Simulation summary

MgZnMo2N4 (P-3m1), -2.4% uniaxial strain along [0001]
functional: PBEsol+DMFT
largest paramagnetic-state d-shell local moment at long times: 0.052 μ_B
largest equal-time local magnetic moment of any d shell: 1.653 μ_B

LuSI (R-3m)
functional: LDA+U+SOC
computed minimum direct band gap: 2.570 eV